Calculated properties

With HSE06, we obtain for VZr3O in #221 a theoretical band gap of 0.00 eV.